{"formula": "otherwise saturated H/Si(001)-(2×1) surface", "case": "reaction Si3H8(g) → Si3H7* + H* (dissociative adsorption) at the two atoms of one dimer (bare Si and bare Si), 2.36 nm² cell", "xc": "transition-state theory on HSE06-D3(BJ)//r²SCAN+rVV10 with a ωB97M-V cluster correction", "remark": "r2SCAN+rVV10 missed its lab check on barriers", "lg(r/s⁻¹) per vacant site for reaction from the gas phase at 400 °C and 1 Torr": 3.6, "lg(r/s⁻¹) per vacant site for reaction from the gas phase at 600 °C and 1 Torr": 2.8, "lg(r/s⁻¹) per vacant site for reaction from the gas phase at 800 °C and 1 Torr": 2.4, "lg(r/s⁻¹) per vacant site for reaction from the gas phase at 1000 °C and 1 Torr": 2.1, "common logarithm of the rate coefficient in s⁻¹ for reaction from the adsorbed state at T = 400 °C": 10.8, "common logarithm of the rate coefficient in s⁻¹ for reaction from the adsorbed state at T = 600 °C": 11.1}
{"formula": "amorphous SiO2 with a surface OH density of 4.1 nm⁻²", "case": "etch step (*O)3SiF + CF2(g) → (*O)2SiF-CF2-*O (CF2 inserting into the Si-O back bond), at a site with one Si that starts bonded to F at 1.56, O at 1.61, O at 1.62 and O at 1.63 Å, whose 1.61 Å bond breaks, 1.45 nm² cell", "xc": "transition-state theory on r²SCAN+rVV10", "remark": "this method missed its lab check on barriers; one patch of a glass that a learned potential made; one site of one small amorphous model; the surface is metastable, as it has a lower form", "log10 of the rate of passage through the TS in s⁻¹ per free site from the gas-phase reactant at 1 Torr and 25 °C": -2.1, "log10 of the rate of passage through the TS in s⁻¹ per free site from the gas-phase reactant at 1 Torr and 250 °C": -1.0, "log10 of the rate of passage through the TS in s⁻¹ per free site from the gas-phase reactant at 1 Torr and 600 °C": -0.2, "common logarithm of the rate coefficient in s⁻¹ for crossing the barrier from the adsorbed state at 25 °C": 1.3, "common logarithm of the rate coefficient in s⁻¹ for crossing the barrier from the adsorbed state at 250 °C": 5.4, "common logarithm of the rate coefficient in s⁻¹ for crossing the barrier from the adsorbed state at 600 °C": 7.5}
{"formula": "H:Si0.5Ge0.5(100)-2×1 (two H per dimer, one on each atom)", "case": "reaction Si-H* + HfCl4 → Si-HfCl3* + HCl (ligand exchange on a hydrogen-ended surface), 1.22 nm² cell", "xc": "transition-state theory on rev-vdW-DF2//r²SCAN+rVV10", "remark": "not checked against measurements; one random arrangement of the alloy; the products lie above the transition state", "log rate (base 10, s⁻¹ per free site) with the gas at 1 Torr as the initial state, at 100 °C": -14.5, "log rate (base 10, s⁻¹ per free site) with the gas at 1 Torr as the initial state, at 200 °C": -11.1, "log rate (base 10, s⁻¹ per free site) with the gas at 1 Torr as the initial state, at 300 °C": -8.8, "log rate (base 10, s⁻¹ per free site) with the gas at 1 Torr as the initial state, at 400 °C": -7.1, "log10 of the rate coefficient in s⁻¹ for crossing the barrier out of the adsorbed state at 100 °C": -7.9, "log10 of the rate coefficient in s⁻¹ for crossing the barrier out of the adsorbed state at 200 °C": -3.4}
{"formula": "otherwise clean GaN(11-20)", "case": "reaction H2O(g) + H* → OH* + H2(g) (exchange with a surface group; the molecule's H atom bonds to the surface group's H atom, and the rest of the molecule stays on the surface) at a surface Ga atom, 1.14 nm² cell", "xc": "transition-state theory on rev-vdW-DF2//r²SCAN+rVV10", "remark": "not checked against measurements; the barrier may be largely the molecule's release from another site", "lg(r/s⁻¹) per vacant site for reaction from the gas phase at 700 °C and 1 Torr": 1.4, "lg(r/s⁻¹) per vacant site for reaction from the gas phase at 900 °C and 1 Torr": 1.6, "lg(r/s⁻¹) per vacant site for reaction from the gas phase at 1100 °C and 1 Torr": 1.8, "common logarithm of the rate coefficient in s⁻¹ for reaction from the adsorbed state at T = 700 °C": 4.7, "common logarithm of the rate coefficient in s⁻¹ for reaction from the adsorbed state at T = 900 °C": 6.2, "common logarithm of the rate coefficient in s⁻¹ for reaction from the adsorbed state at T = 1100 °C": 7.3}
{"formula": "β-ZrF4(100) decorated with a single ZrF4 unit", "case": "ligand transfer F* + SiCl4 → Cl* + SiFCl3, which hands Cl to the added Zr atom (originally bonded to 6 F), 1.54 nm² cell", "xc": "transition-state theory on RPBE//r²SCAN+rVV10", "remark": "r2SCAN+rVV10 missed its lab check on barriers", "lg(r/s⁻¹) per free surface site at 150 °C, starting from the gas at a pressure of 1 Torr": -13.2, "lg(r/s⁻¹) per free surface site at 250 °C, starting from the gas at a pressure of 1 Torr": -10.6, "lg(r/s⁻¹) per free surface site at 350 °C, starting from the gas at a pressure of 1 Torr": -8.9}
{"formula": "H-covered 3C-SiC(001)-2×1", "case": "reaction CH3(g) + H* → CH4(g) (abstraction by a radical) at a surface Si atom, 1.52 nm² cell", "xc": "transition-state theory on ωB97M-V//r²SCAN+rVV10", "remark": "r2SCAN+rVV10 missed its lab check on barriers", "log rate (base 10, s⁻¹ per free site) with the gas at 1 Torr as the initial state, at 1100 °C": 3.4, "log rate (base 10, s⁻¹ per free site) with the gas at 1 Torr as the initial state, at 1350 °C": 3.6, "log rate (base 10, s⁻¹ per free site) with the gas at 1 Torr as the initial state, at 1600 °C": 3.8}
{"formula": "NH2/NH-terminated β-Si3N4(0001) (6.0 and 6.0 nm⁻², respectively)", "case": "etch step (*N)2(*NH)SiF + CHF3(g) → (*N)2SiF2 + *NH(CHF2) (CHF3 breaking the Si-N back bond (to *NH)), 1.50 nm² cell", "xc": "transition-state theory on rev-vdW-DF2//r²SCAN+rVV10", "remark": "r2SCAN+rVV10 missed its lab check on barriers", "lg(r/s⁻¹) per free surface site at 25 °C, starting from the gas at a pressure of 1 Torr": -68.8, "lg(r/s⁻¹) per free surface site at 250 °C, starting from the gas at a pressure of 1 Torr": -39.1, "lg(r/s⁻¹) per free surface site at 600 °C, starting from the gas at a pressure of 1 Torr": -23.1, "log10 of the unimolecular rate constant in s⁻¹ at 25 °C, adsorbed state to transition state": -62.3, "log10 of the unimolecular rate constant in s⁻¹ at 250 °C, adsorbed state to transition state": -31.0, "log10 of the unimolecular rate constant in s⁻¹ at 600 °C, adsorbed state to transition state": -14.3}
{"formula": "bare Ge(001)-(2×1) surface, biaxial strain −3.0%", "case": "reaction Ge2H6(g) → GeH3* + GeH3* (dissociative adsorption; the two halves go to facing atoms of two dimer rows) at whichever two nearby dimer atoms give the lowest path (bare Ge and bare Ge), 2.41 nm² cell", "xc": "transition-state theory on rev-vdW-DF2//r²SCAN+rVV10", "remark": "r2SCAN+rVV10 missed its lab check on barriers", "log rate (base 10, s⁻¹ per free site) with the gas at 1 Torr as the initial state, at 300 °C": -0.6, "log rate (base 10, s⁻¹ per free site) with the gas at 1 Torr as the initial state, at 400 °C": -0.3, "log rate (base 10, s⁻¹ per free site) with the gas at 1 Torr as the initial state, at 500 °C": -0.1, "log10 of the rate coefficient in s⁻¹ for crossing the barrier out of the adsorbed state at 300 °C": 6.5, "log10 of the rate coefficient in s⁻¹ for crossing the barrier out of the adsorbed state at 400 °C": 7.3, "log10 of the rate coefficient in s⁻¹ for crossing the barrier out of the adsorbed state at 500 °C": 8.0}
{"formula": "bare Pd(111)", "case": "etch step CH3Cl(g) → CH3 (on 1 Pd) + Cl (on 3 Pd) (CH3Cl breaking its C-Cl bond), 1.05 nm² cell", "xc": "transition-state theory on RPBE//r²SCAN+rVV10", "remark": "not checked against measurements; its electronic state is in doubt", "lg(r/s⁻¹) per free surface site at 25 °C, starting from the gas at a pressure of 1 Torr": -16.1, "lg(r/s⁻¹) per free surface site at 250 °C, starting from the gas at a pressure of 1 Torr": -7.6, "lg(r/s⁻¹) per free surface site at 600 °C, starting from the gas at a pressure of 1 Torr": -2.7}
{"formula": "hydroxylated m-HfO2(-111) (2.3 terminal OH nm⁻², 2.3 bridging OH nm⁻²)", "case": "reaction (O)2Hf(C5H5)(NMe2)* + H2O → (O)2Hf(C5H5)(OH)* + HNMe2 (co-reactant's ligand exchange; following O-H* + HfCp(NMe2)3 → O-Hf(C5H5)(NMe2)2* + HNMe2 and then O-H* + O-Hf(C5H5)(NMe2)2* → (O)2Hf(C5H5)(NMe2)* + HNMe2; the grafted Hf is bonded to three O of the surface), 1.31 nm² cell", "xc": "transition-state theory on r²SCAN+rVV10", "remark": "this method missed its lab check on barriers; the barrier may be largely the molecule's release from another site", "log rate (base 10, s⁻¹ per free site) with the gas at 1 Torr as the initial state, at 400 °C": 5.0, "log10 of the rate coefficient in s⁻¹ for crossing the barrier out of the adsorbed state at 100 °C": 1.7, "log10 of the rate coefficient in s⁻¹ for crossing the barrier out of the adsorbed state at 200 °C": 4.2, "log10 of the rate coefficient in s⁻¹ for crossing the barrier out of the adsorbed state at 300 °C": 5.7, "log10 of the rate coefficient in s⁻¹ for crossing the barrier out of the adsorbed state at 400 °C": 6.9}